Simulation summary

| Crystal | Symmetry | Method | Universal anisotropy index A^U |
|---|---|---|---|
| Y12MgCo6 | Im-3 | r²SCAN | 0.02 |
| Y₂ScIn | P4/mmm | r²SCAN | 0.38 |
| Ti₃NiIr₂Zn₂Al | Amm2 | r²SCAN | 0.02 |
| CaYIrGe₂ | C2/m | r²SCAN | 1.2 |